DFT results

Formula & Space group & Functional & Energy of formation [eV per atom] \\
\hline
U3ON2 & C2/m & r2SCAN & -1.89 \\
Li$_{5}$Fe$_{2}$N$_{4}$ & #5 & r2SCAN & -0.43 \\